Computed values

1. Li3RhO4 (Cmmm), -2% biaxial strain in the (010) plane: PBEsol+DMFT largest lasting moment of a d shell in the paramagnet 0.983 μB, largest instantaneous moment of a d shell 1.649 μB